At the DFT-r2SCAN level, Li₄IrGa₂ (R-3m, No. 166) shows a shear modulus of 32 GPa and an E of 80 GPa.
According to r2SCAN+rVV10, ZnBe₃Se₄ (P3m1, No. 156) has a shear modulus of 46 GPa and an E of 115 GPa.